RbNiO2 (I-42d) / r2SCAN+rVV10 / magnetic moment 0.00 μB per atom
hexagonal ThIF$_{3}$ (P$\bar{6}$m2, hexagonal) / r2SCAN meta-GGA / formation energy -3.52 eV per atom
orthorhombic NiNbTe$_{2}$ (Pmna, orthorhombic) / DFT (PBE) / formation energy -0.45 eV per atom
triclinic LiBe$_{3}$BO$_{5}$ (P1, triclinic), ion: Li, by: vacancy / the learned potential PET-MAD (on structures that it relaxed and DFT didn't) / migration barrier for Li by vacancies, by a learned potential 2.04 eV
rhombohedral CdOsF$_{6}$ (R$\bar{3}$, rhombohedral) / r2SCAN meta-GGA / theoretical least direct gap 0.79 eV
cubic HfVCo$_{2}$ (Fm$\bar{3}$m, cubic) / r2SCAN meta-GGA / magnetic moment 0.80 μB per atom
monoclinic CuNiO$_{2}$ (C2/c, monoclinic) / r2SCAN meta-GGA / density 6.80 g/cm³ / energy above competing phases 37 meV/atom / cohesive energy 4.48 eV/atom
orthorhombic Ti$_{6}$Ta$_{4}$N$_{5}$ (Amm2, orthorhombic) / r2SCAN meta-GGA / density 9.51 g/cm³ / cohesive energy 6.85 eV/atom / states at Fermi level 0.52 per eV per atom
rhombohedral Ni$_{3}$Mn$_{2}$TeO$_{8}$ (R$\bar{3}$m, rhombohedral) / r2SCAN+U / density 5.62 g/cm³
tetragonal FeMo$_{2}$O$_{4}$ (I4$_{1}$/amd, tetragonal) / r2SCAN+U / formation energy -1.80 eV per atom
tetragonal CsMg$_{2}$Zn$_{2}$P$_{3}$ (P4/mmm, tetragonal) / HSE06 hybrid DFT / theoretical least direct gap 0.40 eV
cubic cesium chromium trichloride (Pm$\bar{3}$m, cubic) / r2SCAN+rVV10 / largest atomic moment 3.55 μB / magnetisation 0.37 T / size of the spin polarisation at Fermi level 100 % / lead of parallel spins over the best other order 35 meV per magnetic atom; vs expt.: CsCrCl3 (phase not stated): ordered moment = 3.2 μB (for Cr, neutron diffraction)